Calculated properties

Formula	System	Functional	Remark	Energy change on adsorption of the intact molecule (negative if bound) [eV]
amorphous SiO2 with a methylated surface, used as a model of SiOCH, having 2.8 Si-CH3 and 1.4 OH per square nanometer	pyrrole adsorbed, slab cell with a surface area of 1.45 nm²	HSE06-D3(BJ)//r²SCAN+rVV10	not checked against measurements; one patch of a glass that a learned potential made; the slab may have a lower form	-0.75